Simulation summary

[MACE-MPA-0 (machine-learned potential)] V₇Si (space group No. 139): GH = 50.37 GPa, isotropic Young's modulus in the Voigt–Reuss–Hill (VRH) scheme = 138.6 GPa, elastic stiffness c11 = 261.2 GPa, elastic stiffness c12 = 151.4 GPa, elastic stiffness c13 = 151.8 GPa, elastic stiffness c33 = 238.6 GPa
[HSE06] 15R-ZnS (space group No. 160): calculated band gap Eg = 3.3 eV; vs lab value: ZnS (phase not stated): band gap 3.7 eV (0 K)